DFT results

We ran harmonic transition-state theory on optB88-vdW//rev-vdW-DF2 on the reaction SiCl2CH3* → SiClCH3* + Cl* on Si-terminated NiSi2(111) (remark: the same calculation in rev-vdW-DF2 missed its lab check on barriers) and found that its log10 of the forward rate constant in s⁻¹ (200 °C) is 2.4, its log10 of the forward rate constant in s⁻¹ (300 °C) is 4.2, its log10 of the forward rate constant in s⁻¹ (400 °C) is 5.4 and its log10 of the backward rate constant in s⁻¹ (300 °C, per site at unit coverages) is 5.2.